Calculated properties

Compound	Symmetry	Method	Shear modulus of elasticity [GPa]	Tensile modulus [GPa]	lab value
BaAs3	C2/m	r²SCAN	23	58	-
Hf3SnO8	P2	r²SCAN	82	216	-
zinc monoxide	P63mc	r²SCAN	41	113	ZnO (hexagonal, P63mc): shear modulus 45 GPa (293 K, polycrystal average from single-crystal data), Young's modulus 122 GPa (293 K, polycrystal average from single-crystal data)
TiV2C	P4/nmm	r²SCAN	87	226	-
La4O4Se3	Amm2	r²SCAN	32	84	-
Al3Zr3C	Fd-3m	r²SCAN	84	209	-
La3CS2	Fddd	r²SCAN	50	125	-
Sc3CuGa2	P-3m1	r²SCAN	44	113	-
Pt4Si	P4/nmm	r²SCAN	72	197	-
Ga2PbO4	Ama2	r²SCAN	34	87	-
ScFeC2	P4/nmm	r²SCAN	98	249	-
high-temperature clinoenstatite (MgSiO3)	C2/c	r²SCAN	68	172	MgSiO3 (orthorhombic): shear modulus 75.67 GPa (single crystal, 298 K, Hill average from single-crystal elastic constants, Brillouin scattering); MgSiO3 (phase not stated): Young's modulus 90 GPa (ceramic)
Hg3K2F8	C2/m	r²SCAN	8	21	-
AuHf	P4/nmm	r²SCAN	67	175	-
pyrochlore Sc2Mn2O7	-	r²SCAN	132	333	-
Mn2TmO5	Pbam	r²SCAN	96	246	-
SnInAg5	C2/c	r²SCAN	20	56	-
Ruddlesden-Popper Ti2Ca3O7	-	r2SCAN+rVV10	81	209	-
GaBaK	P-3m1	r²SCAN	5	14	-
Pb4Tl5	I4/mmm	r²SCAN	7	19	-
CuAu-I ordered In0.5Ga0.5As	P-4m2	r²SCAN	36	91	-
Ga2CuAgSe4	I-4	r²SCAN	24	64	-
BaYZn2Ge2	P-3m1	r²SCAN	44	107	-
Cu7Pd6	P63/mmc	r²SCAN	56	151	-
Al14Mg3O24	Cm	r²SCAN	111	281	-
MnPtZn2	Pmmn	r²SCAN	55	145	-
GaMg2SbN4	Pmn21	r²SCAN	75	191	-
Zr3O	Cmmm	r²SCAN	80	201	-
Ta3HfC4	Pm-3m	r²SCAN	228	551	-
Ca2CdP2	Cmc21	r²SCAN	34	84	-
Sc9Al3O2	P-3m1	r²SCAN	58	143	-
Ga2GeO5	P-1	r2SCAN+rVV10	87	221	-